Simulation summary

According to HISS, a 2D form of HgPtCl6 (C2/m) (3-layer stack) has a calculated direct gap E_g,dir of 3.177 eV.